Calculated properties

Compound & Symmetry & Method & Result \\
\hline
monoclinic NbTa$_2$Se$_6$ & C2/m, #12 & r2SCAN+rVV10 & quadrupole coupling size (Nb) 48.9 MHz; highest NQR line (Nb) 7.81 MHz \\
tetragonal Zn$_2$Au$_6$Cu & P4$_2$/mnm, #136 & r2SCAN meta-GGA & quadrupole coupling size (Zn) 2.49 MHz; highest NQR line (Zn) 0.728 MHz \\
monoclinic ZrScLa$_2$As$_4$ & P2/m, #10 & r2SCAN meta-GGA & quadrupole coupling size (Zr) 5.31 MHz; highest NQR line (Zr) 1.55 MHz \\
NaGdP4O12 & P21/c & r2SCAN meta-GGA & quadrupole coupling size (Gd) 340 MHz; highest NQR line (Gd) 182 MHz \\
monoclinic Sr$_6$Ge$_2$NS & P2$_1$/c, #14 & r2SCAN+rVV10 & quadrupole coupling size (N) 0.254 MHz; highest NQR line (N) 0.243 MHz; field gradient Vzz (S) 0.95 ×10²¹ V/m²; field gradient's asymmetry (S) 0.72; quadrupole coupling size (S) 1.60 MHz; highest NQR line (S) 0.865 MHz \\
orthorhombic PuLiCsTe$_3$ & Cmcm, #63 & r2SCAN+rVV10 & quadrupole coupling size (Li) 0.043 MHz; highest NQR line (Li) 0.024 MHz \\
tetragonal Zn$_2$MgSc$_3$ & P4/mmm, #123 & r2SCAN meta-GGA & quadrupole coupling size (Zn) 0.543 MHz; highest NQR line (Zn) 0.163 MHz \\
CaIn3Ga & C2/m & r2SCAN meta-GGA & quadrupole coupling size (Ga) 8.17 MHz; highest NQR line (Ga) 4.58 MHz \\
trigonal Cm$_2$GeCl$_2$ & P$\bar{3}$m1, #164 & r2SCAN+rVV10 & quadrupole coupling size (Cl) 3.82 MHz; highest NQR line (Cl) 1.91 MHz \\
cubic NiMgY$_4$ & F$\bar{4}$3m, #216 & r2SCAN meta-GGA & quadrupole coupling size (Ni) 29.3 MHz; highest NQR line (Ni) 14.7 MHz \\
orthorhombic NiLa$_2$O$_3$F$_2$ & Cccm, #66 & r2SCAN+U & quadrupole coupling size (Ni) 43.2 MHz; highest NQR line (Ni) 21.6 MHz; field gradient Vzz (F) 3.42 ×10²¹ V/m²; field gradient's asymmetry (F) 0.64 \\
monoclinic Zn$_3$Cu$_2$Sc$_2$ & C2/m, #12 & r2SCAN meta-GGA & quadrupole coupling size (Cu) 18.8 MHz; highest NQR line (Cu) 10.0 MHz \\